Computed values

Formula  Case  Method  Remark  Binding energy relative to interstitial H 5.2 Å into amorphous Al$_{2}$O$_{3}$, bound positive, Fermi level at the amorphous InGaZnO$_{4}$ valence band edge [eV]  Hydrogen binding energy with respect to interstitial H 5.2 Å into amorphous Al$_{2}$O$_{3}$ (positive = bound), Fermi level in the middle of the amorphous InGaZnO$_{4}$ band gap [eV]  E$_{B}$, positive when bound, relative to interstitial H 5.2 Å deep in amorphous Al$_{2}$O$_{3}$, E$_{F}$ = E$_{CBM}$ of amorphous InGaZnO$_{4}$ [eV]
V_O–H complex near the a-Al$_{2}$O$_{3}$/a-InGaZnO$_{4}$ interface  5.1 Å deep in a-Al$_{2}$O$_{3}$, measured from interface 2  HSE06 hybrid DFT  one site in one model; includes a wider rearrangement of the stack; a lower structure may be missing; the passivant doesn't stay bonded at the defect; its depth differs with its charge; not checked against measurements  -0.11  -0.11  -0.11